Formula; Space group; Case; Functional; Remark; m_e* [m_e]; observed
SrSn₂NiF₈; P2/m; in the SrCo₂NiF₈ lattice; DFT-PBEsol; doubtful; 2.86; -
Cs₂KIrO₆; Fm3̄m; -; DFT-PBEsol; -; 1.04; -
C₆H₂F₄O₂; P2₁/c; biaxially strained by +3% in the (010) plane; DFT (LDA); -; 0.74; -
AgAlTiSe₄; I4̄; -; DFT (r2SCAN); -; 1.03; -
ordered Sc₂Se₁.₅Te₁.₅; R3̄m; (0001) biaxial strain, ε_∥ = +1.5%, ε_⊥ = 0; r²SCAN+D3(BJ); -; 0.67; -
rutile tin(IV) oxide; -; biaxially strained by -0.75% in the (100) plane; hybrid DFT (HSE06); -; 0.23; unstrained SnO2 (P42/mnm): electron mass = 0.3 m_e (density-of-states)
C₅H₅Cl₃Ti; P2₁/m; at 0.5 gigapascals; HSE06+D3(BJ); doubtful; 3.63; -
C2H6Zn; P21/c; at 2 GPa; r²SCAN+D4; -; 0.93; -
NaLaZr₂O₆; R3; uniaxially strained by -2.25% along [11̄00], zero transverse strain; DFT-PBEsol; -; 1.29; -
C6H12N2PdS4; P-1; at 3 GPa; rev-vdW-DF2; doubtful; 4.68; -
C₂H₁₂Ga₂N₂; P2₁/c; at 0.5 gigapascals; r²SCAN+D3(BJ); -; 1.11; -
BaAgAlF₆; P312; at 1.5 gigapascals; DFT (LDA); -; 0.59; -